SrDy2S4 (Pnma): calculated and measured properties

Density. Measurements give 5.29 g/cm³ (CaFe2O4 type, X-ray density). Calculations give 5.23 g/cm³ with r²SCAN.